Ti₂IrGa₃ (space group P6₃/mmc) / DFT-r2SCAN / net spin moment: 0.33 μB per atom
Zn₁₆Be₁₆Te₃₁S (space group Imm2) / HSEsol / net spin moment: 0.00 μB per atom
Mn₁₃Ge₂ (space group P1̄) / r²SCAN+rVV10 / net spin moment: 0.00 μB per atom
Sc₁₁Ga₂₀RuO₄₈ (space group F222) / DFT-r2SCAN (remark: the magnetic order is undecided) / net spin moment: 0.06 μB per atom
SrIr (space group R3̄m) / r²SCAN+rVV10 / net spin moment: 0.00 μB per atom
CaAuBi (space group F4̄3m) / DFT-r2SCAN / net spin moment: 0.00 μB per atom
Ba₄Ti₄O₁₁ (space group P4/mmm) / DFT-r2SCAN / net spin moment: 0.00 μB per atom
PrRhIn₂ (space group Cmcm) / DFT-r2SCAN (remark: 4f moments left out) / net spin moment: 0.00 μB per atom
Ta₄SiC₂ (space group Cmcm) / DFT-PBEsol / net spin moment: 0.00 μB per atom
rock-salt PbPo / DFT-r2SCAN / net spin moment: 0.00 μB per atom
OsPdSb₆ (space group C2/m) / r²SCANh / net spin moment: 0.00 μB per atom
CeIr₂B (space group P6₂22) / DFT-r2SCAN (remark: the magnetic order is undecided) / net spin moment: 0.10 μB per atom
MgIn₃Ru₄O₁₆ (space group P2) / DFT-r2SCAN / net spin moment: 0.00 μB per atom
BaGe₃ (space group P6₃/mmc) / DFT-r2SCAN / net spin moment: 0.00 μB per atom
BaGa2Ge2O8 (space group C2/c) / DFT-r2SCAN / net spin moment: 0.00 μB per atom
Sr₆Nb₂O₁₁ (space group P1) / DFT-r2SCAN / net spin moment: 0.00 μB per atom